Crystal  System  Functional  Result
4H-silicon carbide  tellurium atom occupying a carbon lattice site, polytype 4H, cubic (k) C lattice site, charge state 0  r²SCAN  on-site force constant of Te along the softest direction 20.7 eV/Å²; on-site force constant of Te along the intermediate principal axis 24.9 eV/Å²; Te self-force constant along the stiffest principal axis 25.6 eV/Å²
Si (silicon)  substitutional tellurium dopant, charge state +2  r²SCAN  onsite force constant Φ_ii of the tellurium atom along any direction 9.7 eV/Å²